Formula  Space group  System  Theory  Remark  Result
MoNiCuAl  P4mm  Ag substituting for Cu, 25% Ag  DFT (PBEsol)  -  density of states within about 0.4 eV of the Fermi energy 0.576 states/eV per atom
Pd5CuIn2  Pbam  Ag substituting for Cu, 1 in 4  r2SCAN meta-GGA  -  density of states within about 0.4 eV of the Fermi energy 0.356 states/eV per atom
In4Al4S7I  P1  mid pair  HSE06 hybrid DFT  -  density of states within about 0.4 eV of the Fermi energy 0.075 states/eV per atom
Rh3CoAl4  P4/mmm  -  r2SCAN meta-GGA  -  density of states within about 0.4 eV of the Fermi energy 0.246 states/eV per atom; spin polarisation in the vicinity of the Fermi level 23.83 %; largest on-site spin moment 0.701 Bohr magnetons
Y6PtIn2  P-62m  neutral interstitial O, 27-atom host supercell  vdW-DF2  -  density of states within about 0.4 eV of the Fermi energy 1.236 states/eV per atom
La2Pt3InGe4  P-4m2  neutral La antisite on the Pt site (4-fold site), 30-atom host supercell  DFT (PBEsol)  -  density of states within about 0.4 eV of the Fermi energy 0.407 states/eV per atom
Pt3CuAl6  P3m1  -  r²SCAN-L  -  density of states within about 0.4 eV of the Fermi energy 0.184 states/eV per atom
TaW3S3Se5  Cm  neutral Ta antisite on the W site (next to 1 S and 5 Se), 24-atom host supercell  rVV10  -  density of states within about 0.4 eV of the Fermi energy 0.471 states/eV per atom
Sc2Fe3Ir  R-3m  Co substituting for Fe, 1 in 12  r2SCAN meta-GGA  -  density of states within about 0.4 eV of the Fermi energy 0.503 states/eV per atom; spin polarisation in the vicinity of the Fermi level -21.28 %; net magnetic moment of the simulation cell (spin only) 25.85 Bohr magnetons; largest on-site spin moment 2.774 Bohr magnetons
CaPdRhGe2  I-4m2  neutral Ge-site vacancy, 25-atom host supercell  r²SCAN+SOC  -  density of states within about 0.4 eV of the Fermi energy 0.501 states/eV per atom
Y2IrRh  Fm-3m  substitutional Ni impurity at the Ir site, 1/8 substitution  DFT-LDA  -  density of states within about 0.4 eV of the Fermi energy 0.444 states/eV per atom
Y2Sc2O  P4/mmm  neutral Sc-site vacancy (12-fold site), 30-atom host supercell  r2SCAN meta-GGA  -  density of states within about 0.4 eV of the Fermi energy 1.090 states/eV per atom
L12 PdCu3  -  substitutional Nb impurity at the Cu site, 1/24 substitution  HSE06 hybrid DFT  -  density of states within about 0.4 eV of the Fermi energy 0.212 states/eV per atom
Y5Ir2Pb  Fmmm  neutral Y-site vacancy (site 2 of 3), 32-atom host supercell  r²SCAN+SOC  -  density of states within about 0.4 eV of the Fermi energy 0.809 states/eV per atom
SrAu2In  R-3m  substitutional Ge impurity at the In site, 1/8 substitution  DFT (PBEsol)  -  density of states within about 0.4 eV of the Fermi energy 0.459 states/eV per atom
IrCo3Si2  Pmc21  neutral Si vacancy (10-fold site), 24-atom cell  DFT (PBEsol)  -  density of states within about 0.4 eV of the Fermi energy 1.018 states/eV per atom; spin polarisation in the vicinity of the Fermi level -16.80 %; net magnetic moment of the simulation cell (spin only) 6.614 Bohr magnetons; largest on-site spin moment 0.929 Bohr magnetons
PdPt3Si4  Pm  -  AM05  -  density of states within about 0.4 eV of the Fermi energy 0.261 states/eV per atom
ordered YAs0.25Sb0.75  Cmmm  -  HSE06 hybrid DFT  -  density of states within about 0.4 eV of the Fermi energy 0.094 states/eV per atom
Ti2RhNiSb2  R3m  neutral Ti vacancy (10-fold site), 24-atom cell  WC  -  density of states within about 0.4 eV of the Fermi energy 0.124 states/eV per atom
CaMgLa2  P4mm  -  HSE06 hybrid DFT  -  density of states within about 0.4 eV of the Fermi energy 0.962 states/eV per atom
CrNi3  P6_3/mmc  neutral Ni-site vacancy, 24-atom host supercell  r2SCAN meta-GGA  -  density of states within about 0.4 eV of the Fermi energy 1.328 states/eV per atom; spin polarisation in the vicinity of the Fermi level -1.20 %; net magnetic moment of the simulation cell (spin only) 0.239 Bohr magnetons; largest on-site spin moment 2.757 Bohr magnetons
Ba6PtSb2  P31m  substitutional In impurity at the Sb site, 1/6 substitution  r2SCAN meta-GGA  -  density of states within about 0.4 eV of the Fermi energy 0.821 states/eV per atom
Ti2RuZn  P4/mmm  -  optB88-vdW  -  density of states within about 0.4 eV of the Fermi energy 0.618 states/eV per atom
YTi3Pd12  P4/mmm  neutral Pd-on-Ti antisite (site 1 of 2), 32-atom cell  r2SCAN meta-GGA  -  density of states within about 0.4 eV of the Fermi energy 0.552 states/eV per atom
Mn2Co4SnPb  P4/mmm  -  DFT (PBEsol)  -  density of states within about 0.4 eV of the Fermi energy 0.486 states/eV per atom; spin polarisation in the vicinity of the Fermi level 37.66 %; largest on-site spin moment 3.249 Bohr magnetons; E_MCA (positive: easy axis, negative: easy plane) -0.008 meV atom⁻¹; E_MCA/V (easy axis positive) -0.097 MJ/m³; orbital part of the moment on the most strongly magnetic element 0.022 Bohr magnetons
Y2Rh3Cu  R-3m  -  rev-vdW-DF2  -  density of states within about 0.4 eV of the Fermi energy 0.761 states/eV per atom
EuAg5  P6/mmm  -  r2SCAN meta-GGA  -  density of states within about 0.4 eV of the Fermi energy 1.079 states/eV per atom; spin polarisation in the vicinity of the Fermi level 68.21 %; largest on-site spin moment 6.970 Bohr magnetons
Ag12GaSn3  P4/mmm  neutral Ag antisite on the Sn site (site 1 of 2), 32-atom host supercell  r2SCAN meta-GGA  -  density of states within about 0.4 eV of the Fermi energy 0.297 states/eV per atom
CrMn2Al  P4/mmm  neutral Mn-site vacancy, 32-atom host supercell  r2SCAN meta-GGA  -  density of states within about 0.4 eV of the Fermi energy 0.863 states/eV per atom; spin polarisation in the vicinity of the Fermi level 16.46 %; net magnetic moment of the simulation cell (spin only) 73.23 Bohr magnetons; largest on-site spin moment 3.786 Bohr magnetons
Ca3PdGa3Ge2  P31m  neutral Ge antisite on the Pd site, 54-atom host supercell  optB88-vdW  -  density of states within about 0.4 eV of the Fermi energy 0.278 states/eV per atom
MnFeSi2  P4/mmm  -  r2SCAN meta-GGA  doubtful: a missing or small moment may come from starting with too little spin, or none  density of states within about 0.4 eV of the Fermi energy 0.699 states/eV per atom
mu-W6Fe7  -  -  DFT (PBEsol)  doubtful  density of states within about 0.4 eV of the Fermi energy 1.126 states/eV per atom; spin polarisation in the vicinity of the Fermi level -10.06 %; largest on-site spin moment 0.878 Bohr magnetons